Simulation summary

With HSEsol, we obtain for the (100) face of Cd3BeTe4 [I-42m] (12.5 Å thick layer) an ionization potential (IP) of 6.0 eV. With r2SCAN, we obtain for NiCN2 [Cmcm] a largest single-site spin moment (m_max) of 1.522 Bohr magnetons.